DFT results

SCAN run on CrF3 (space group R-3c), neutral fluorine interstitial (F(i)), Cr-rich limit, 32-atom supercell (remark: doubtful: it includes the strain energy of another functional's geometry) finished: formation enthalpy = 5.09 eV
PET-MAD-S 1.6+D3(BJ) (machine-learned potential) run on HfZrPt2Se8 (space group C2/m) finished: arithmetic mean of the Voigt and Reuss shear moduli = 21.01 GPa, Hill Young's modulus EH = 52.93 GPa, highest zone-center phonon frequency of the computed cell = 234.4 cm-1
DFT-PBE run on CaMgO4 (space group P21/c), (001) surface, 7.8 Å film finished: valence band maximum below the vacuum level = 4.43 eV
rSCAN run on BeZnO2 (space group P3m1), (11-20) surface, 5.9 Å film finished: valence band maximum below the vacuum level = 6.46 eV